[HSE06] wurtzite GaN (P63mc), vacancy of Ga next to a vacancy of N, charge +2, spin 1, about Cs symmetry, nucleus: Ga with 4 N at 1.93 to 1.94 Å, 1.93 Å from the atom with the most spin, mean of 2 alike (remark: the sign means little, as η is near 1): quadrupole coupling eQVzz/h of ⁶⁹Ga = -6.48 MHz, field-gradient asymmetry η = 0.92